DFT results

r2SCAN+rVV10 run on layered hexagonal phase of GaN containing magnesium at 8.33% and silicon at 8.33% of the cation sites, constrained to stay flat, lattice-matched in plane to wurtzite (0001), biaxially strained by -2%, one SQS supercell (Ga40Mg4Si4N48) (remark: not checked against measurements) finished: relative energy (wurtzite film = 0) = 650.0 meV per formula unit
r²SCAN run on hafnium-doped, cation-deficient Al0.75Sc0.25N, hexagonal BN-like polymorph with planarity enforced, 6.25% dopant and 2.08% compensating vacancies on cation sites, lattice-matched in plane to wurtzite (0001), biaxially strained by +1%, one SQS supercell (Al32Sc12Hf3N48) (remark: not checked against measurements) finished: relative energy (wurtzite film = 0) = 154.1 meV per formula unit
r2SCAN+rVV10 run on layered hexagonal (held flat) GaN with Ca on 16.7% of the cation sites and Hf on 16.7% of the cation sites, clamped to the wurtzite phase's (0001) plane at +2% biaxial strain, one quasi-random Ga32Ca8Hf8N48 cell (remark: not checked against measurements) finished: relative energy (wurtzite film = 0) = 250.2 meV per formula unit
LDA run on layered hexagonal phase of AlN containing calcium at 16.7% and titanium at 16.7% of the cation sites, constrained to stay flat, lattice-matched in plane to wurtzite (0001), biaxially strained by +3%, one SQS supercell (Al32Ca8Ti8N48) (remark: not checked against measurements) finished: relative energy (wurtzite film = 0) = 112.9 meV per formula unit
r²SCAN run on layered hexagonal phase of GaN containing calcium at 8.33% and silicon at 8.33% of the cation sites, constrained to stay flat, lattice-matched in plane to wurtzite (0001), biaxially strained by 0%, one SQS supercell (Ga40Ca4Si4N48) (remark: not checked against measurements) finished: relative energy (wurtzite film = 0) = 540.5 meV per formula unit
r²SCAN run on layered hexagonal phase of AlN containing zinc at 16.7% and hafnium at 16.7% of the cation sites, constrained to stay flat, lattice-matched in plane to wurtzite (0001), biaxially strained by +2%, one SQS supercell (Al32Zn8Hf8N48) (remark: not checked against measurements) finished: relative energy (wurtzite film = 0) = 206.4 meV per formula unit
LDA run on layered hexagonal phase of AlN containing calcium at 16.7% and zirconium at 16.7% of the cation sites, constrained to stay flat, lattice-matched in plane to wurtzite (0001), biaxially strained by -1%, one SQS supercell (Al32Ca8Zr8N48) (remark: not checked against measurements) finished: relative energy (wurtzite film = 0) = 320.9 meV per formula unit